{"compound": "amorphous InGaZnO4", "system": "Zn atom (bonded to 5 O; to 4 O without the defect; 3.76 Å from the defect) at interstitial H (charge +1; as a hydroxyl; nearest metals Zn at 2.3 Å, In at 2.5 Å, In at 2.6 Å, Ga at 2.8 Å and Zn at 3.0 Å)", "method": "DFT-r2SCAN", "remark": "such values missed their lab check; a learned potential made the glass", "⁶⁷Zn NQCC (C_Q) [MHz]": 18.6, "asymmetry parameter η of the electric field gradient tensor": 0.63}